crystal  case  method  remark  electron affinity [eV]
Ga6TeSe2S3  atomically thin sheet  r²SCAN  doubtful  3.93